Simulation summary

compound & symmetry & system & theory & result \\
\hline
Na1 O8 Rb3 W2 & P-3m1, #164 & As substitutional on O (2-fold site), 1-in-16 replacement & r2SCAN+D3(BJ)-ATM & cell spin magnetic moment 1 μB; maximum local spin moment 0.413 μB \\
Ba2 S3 Se1 Zn2 & Pm, #6 & - & PBEsol & density 3.853 g/cm³; mean nearest-neighbour (NN) spacing 2.554 Å; unit-cell parameter a 6.931 Å; b-axis length 5.179 Å; cell length c 6.978 Å; conventional-cell β 92.92 deg \\